Simulation summary

* boron monoselenide (space group R3m): LDA c33 33.22 GPa, c44 10.15 GPa, Poisson's ratio (Voigt–Reuss–Hill average) 0.200
* Zn4Li6Sr (space group P-6m2), using the SrMg6Zn4 cell parameters: PBEsol c33 21.85 GPa, c44 12.19 GPa, Poisson's ratio (Voigt–Reuss–Hill average) 0.299, polycrystalline longitudinal sound velocity 3.176 km s⁻¹, polycrystalline shear wave velocity 1.702 km s⁻¹, Debye temperature (elastic) 205.6 K
* GaAu2RhSc4 (space group R-3m): HSE06 c33 196.9 GPa, c44 38.88 GPa, Poisson's ratio (Voigt–Reuss–Hill average) 0.333, polycrystalline longitudinal sound velocity 4.492 km s⁻¹, polycrystalline shear wave velocity 2.248 km s⁻¹, Debye temperature (elastic) 282.9 K
* Zn2Pd5Mg (space group I4/mmm): r2SCAN c33 170.9 GPa, c44 87.07 GPa, Poisson's ratio (Voigt–Reuss–Hill average) 0.340, polycrystalline longitudinal sound velocity 4.743 km s⁻¹, polycrystalline shear wave velocity 2.335 km s⁻¹, Debye temperature (elastic) 319.5 K
* CrN2 (space group P-6m2): vdW-DF3-opt1 c33 1199 GPa, c44 255.5 GPa, Poisson's ratio (Voigt–Reuss–Hill average) 0.207, polycrystalline longitudinal sound velocity 10.90 km s⁻¹, polycrystalline shear wave velocity 6.621 km s⁻¹, Debye temperature (elastic) 1100 K
* PdSrBr6 (space group R-3): r2SCAN c33 41.10 GPa, c44 11.67 GPa, polycrystalline shear wave velocity 1.393 km s⁻¹, Debye temperature (elastic) 148.6 K
* OsAl2B2 (space group P4/mbm): r2SCAN c33 427.8 GPa, c44 75.47 GPa, Poisson's ratio (Voigt–Reuss–Hill average) 0.265, polycrystalline longitudinal sound velocity 7.006 km s⁻¹, polycrystalline shear wave velocity 3.962 km s⁻¹, Debye temperature (elastic) 601.2 K
* CuKCs4O2Se (space group P4/mmm): r2SCAN c33 50.36 GPa, c44 5.19 GPa, Poisson's ratio (Voigt–Reuss–Hill average) 0.335, polycrystalline longitudinal sound velocity 2.873 km s⁻¹, polycrystalline shear wave velocity 1.432 km s⁻¹, Debye temperature (elastic) 146.7 K
* TaLaSr2O6 (space group R-3): r2SCAN c33 190.0 GPa, c44 37.29 GPa, Poisson's ratio (Voigt–Reuss–Hill average) 0.339, polycrystalline longitudinal sound velocity 5.485 km s⁻¹, polycrystalline shear wave velocity 2.708 km s⁻¹, Debye temperature (elastic) 364.8 K
* In2Ga2As3Sb (space group P3m1): r2SCAN c33 127.4 GPa, c44 26.86 GPa, Poisson's ratio (Voigt–Reuss–Hill average) 0.266, Vickers hardness predicted by an empirical model 4.901 GPa, polycrystalline longitudinal sound velocity 4.315 km s⁻¹, polycrystalline shear wave velocity 2.437 km s⁻¹
* Al3PtRu2 (space group P4/mmm): PBEsol c33 357.3 GPa, c44 110.9 GPa, Poisson's ratio (Voigt–Reuss–Hill average) 0.296, polycrystalline longitudinal sound velocity 5.967 km s⁻¹, polycrystalline shear wave velocity 3.213 km s⁻¹, Debye temperature (elastic) 448.1 K
* CrZr8 (space group I4/mmm): PBEsol c33 143.6 GPa, c44 30.25 GPa, Poisson's ratio (Voigt–Reuss–Hill average) 0.372, polycrystalline longitudinal sound velocity 4.347 km s⁻¹, polycrystalline shear wave velocity 1.960 km s⁻¹, Debye temperature (elastic) 239.4 K
* InTaNbC (space group P-3m1): r2SCAN c33 296.8 GPa, c44 116.9 GPa, Poisson's ratio (Voigt–Reuss–Hill average) 0.248, polycrystalline longitudinal sound velocity 5.482 km s⁻¹, polycrystalline shear wave velocity 3.175 km s⁻¹, Debye temperature (elastic) 419.2 K
* ordered Ge0.25Si0.75 (space group P-4m2): r2SCAN c33 157.2 GPa, c44 79.43 GPa, Poisson's ratio (Voigt–Reuss–Hill average) 0.207, Vickers hardness predicted by an empirical model 10.02 GPa, polycrystalline longitudinal sound velocity 7.551 km s⁻¹, polycrystalline shear wave velocity 4.591 km s⁻¹
* Ga2AgSc2 (space group P4/mbm): PBEsol c33 120.2 GPa, c44 75.29 GPa, Poisson's ratio (Voigt–Reuss–Hill average) 0.247, polycrystalline longitudinal sound velocity 5.229 km s⁻¹, polycrystalline shear wave velocity 3.029 km s⁻¹, Debye temperature (elastic) 379.5 K
* silicon(IV) sulfide (space group P4_2/nmc), using the GeS2 cell parameters: LDA c33 30.89 GPa, Poisson's ratio (Voigt–Reuss–Hill average) 0.215
* Ba2CoCuN (space group P4/mmm): HSE06 c33 242.8 GPa, c44 17.76 GPa, Poisson's ratio (Voigt–Reuss–Hill average) 0.285, polycrystalline longitudinal sound velocity 4.085 km s⁻¹, polycrystalline shear wave velocity 2.241 km s⁻¹, Debye temperature (elastic) 262.2 K
* ZnPt6Sc (space group P4/mmm): HSEsol c33 336.1 GPa, c44 128.2 GPa, Poisson's ratio (Voigt–Reuss–Hill average) 0.324, polycrystalline longitudinal sound velocity 4.593 km s⁻¹, polycrystalline shear wave velocity 2.342 km s⁻¹, Debye temperature (elastic) 318.2 K
* zirconium orthogermanate (space group I-4m2): HSE06 c33 281.2 GPa, c44 47.19 GPa, Poisson's ratio (Voigt–Reuss–Hill average) 0.357, polycrystalline longitudinal sound velocity 7.343 km s⁻¹, polycrystalline shear wave velocity 3.466 km s⁻¹, Debye temperature (elastic) 502.9 K
* Cs2MnBr4 (space group I4/mmm): HSE06 (remark: not the ground state) c33 27.83 GPa, c44 4.12 GPa, largest single-site spin moment (m_max) 4.686 Bohr magnetons, Poisson's ratio (Voigt–Reuss–Hill average) 0.302, polycrystalline longitudinal sound velocity 2.479 km s⁻¹, polycrystalline shear wave velocity 1.319 km s⁻¹
* CuScS2 (space group R-3m): HSE06 c33 223.9 GPa, c44 1.92 GPa, Poisson's ratio (Voigt–Reuss–Hill average) 0.404
* ordered YTe0.5S0.5 (space group P6_3/mmc): HSE03 c33 138.2 GPa, c44 69.07 GPa, Poisson's ratio (Voigt–Reuss–Hill average) 0.257, polycrystalline longitudinal sound velocity 5.004 km s⁻¹, polycrystalline shear wave velocity 2.861 km s⁻¹, Debye temperature (elastic) 325.4 K
* HfCo4Zn2Ge (space group P4/mmm): PBEsol c33 234.9 GPa, c44 109.3 GPa, Poisson's ratio (Voigt–Reuss–Hill average) 0.319, polycrystalline longitudinal sound velocity 5.353 km s⁻¹, polycrystalline shear wave velocity 2.761 km s⁻¹, Debye temperature (elastic) 400.4 K
* Pd2TiHfGe4 (space group P4mm): HSE06 c33 201.2 GPa, c44 75.80 GPa, Poisson's ratio (Voigt–Reuss–Hill average) 0.282, polycrystalline longitudinal sound velocity 4.895 km s⁻¹, polycrystalline shear wave velocity 2.699 km s⁻¹, Debye temperature (elastic) 353.1 K